Calculated properties

With DFT-PBEsol, we obtain for Sc3RuGa2Al3 (P-62m) a volume of 17.3 Å³ per atom. With hybrid DFT (HSE06), we obtain for BaAu3B2 (P6/mmm) (remark: doubtful: it includes the strain energy of another functional's geometry) an E_f of 0.25 eV atom⁻¹. With MACE-MPA-0 (machine-learned potential), we obtain for MoNi5 (Cmmm) (remark: without LO-TO splitting) a highest optical phonon frequency at Γ of 232 cm-1. Calculations on MgPd2Sb (Fm-3m) with hybrid DFT (HSE06) (remark: doubtful: it includes the strain energy of another functional's geometry) yield an E_f of -0.80 eV atom⁻¹.